First-principles data

| Compound | Symmetry | Case | Theory | Remark | Result |
|---|---|---|---|---|---|
| tetragonal BaSrHfTiO6 | I-4, #82 | - | SevenNet-l3i5 (machine-learned potential) | - | enthalpy of formation -3.23 eV/atom |
| trigonal LaYSc2O6 | P-3m1, #164 | applied [11-20]–[0001] shear of +1.8% | PBEsol | - | average nearest-neighbour interatomic distance 2.101 Å; shortest O–neighbor distance in the first coordination shell 2.012 Å; maximum first-shell bond length around oxygen 2.104 Å |
| rhombohedral In4P2NSb | R3m, #160 | (0001) biaxial strain, ε_∥ = +1%, ε_⊥ = 0 | WC | - | mean density of states in a window of roughly ±0.2 eV centred on E_F 0.128 states/eV per atom; E(ε) − E(0) 2.231 meV per atom; mean in-plane stress (negative in compression) 1.336 GPa |
| tetragonal ZrCu | P4/nmm, #129 | using the ZrAg cell parameters | PBEsol | - | mean density of states in a window of roughly ±0.2 eV centred on E_F 0.661 states/eV per atom; Fermi-surface average of v_F 4.187 10⁵ m/s; ħω_p (directional average) 4.434 eV; free-carrier plasma energy in the ab plane 4.726 eV; Drude plasma energy ħω_p along the c axis 3.782 eV; ρ_0λ averaged over transport directions 11.85 10⁻¹⁶ Ω m² |
| monoclinic AuFeTe2 | Cm, #8 | - | PBEsol | - | shortest Fe–neighbor distance in the first coordination shell 2.473 Å; maximum first-shell bond length around iron 2.550 Å |
| Ru2NiSi6 | I4/mmm | - | r²SCAN | - | enthalpy of formation -0.31 eV/atom |
| trigonal GeBi3SbS7 | P3m1, #156 | - | rVV10 | - | V/N 25.5 Å³ per atom |
| ZrSSe | P63mc | at 1 GPa | r2SCAN+D3(BJ) | - | unit cell dimension a 3.614 Å; c-axis lattice parameter 12.39 Å; density 4.794 g/cm³; average nearest-neighbour interatomic distance 2.614 Å; average of the 6 shortest interatomic distances from the Zr site 2.638 Å |
| PtNiAl2 | Pmn21 | -1.5% uniaxial strain along [010] | PET-MAD-S 1.6 (machine-learned potential) | - | V/N 13.7 Å³ per atom |
| rhombohedral MgZnSe2 | R3m, #160 | 1.5 GPa | PBEsol | - | volume change -2.531 % |
| corundum-type Ga2O3 | - | -1.5% (0001) biaxial strain | PET-MAD-S 1.6 (machine-learned potential) | - | E(ε) − E(0) 6.792 meV per atom; mean in-plane stress (negative in compression) -7.631 GPa |
| cubic Ba2ZrTiO6 | Fm-3m, #225 | - | WC | doubtful: it includes the strain energy of another functional's geometry | enthalpy of formation -3.29 eV/atom |